Calculated properties

We ran r²SCAN+rVV10 on a surface In atom (bonded to 3 P, and to Ru of the adsorbate; 0.2 Å below the adsorbate-free surface's top heavy atom) beside reacted RuO4 (split into O3Ru (on In and P) and O (on In and P)) on pristine InP(110) (surface coverage 0.68 nm⁻²) (remark: other products may be lower) and found that its length of the shortest indium–phosphorus bond is 2.57 angstrom, its longest In-P bond distance is 2.65 angstrom and its distance from surface In to the bonded Ru atom of the adsorbate is 2.81 angstrom.